crystal, symmetry, system, theory, result
ScAuAg, "I4mm, No. 107", -2% uniaxial strain along [110], PET-MAD-S 1.6 (machine-learned potential), lowest zone-center optical phonon frequency (negative if imaginary) 103.8 cm-1
GaTaO4 (gallium tantalate), "Cmmm, No. 65", +1% uniaxial strain along [100], PBEsol, lowest zone-center optical phonon frequency (negative if imaginary) 105.8 cm-1; average lattice thermal conductivity at 300 K 16.09 W m⁻¹ K⁻¹; mean κ_lat of the monoisotopic crystal at T = 300 K 16.14 W m⁻¹ K⁻¹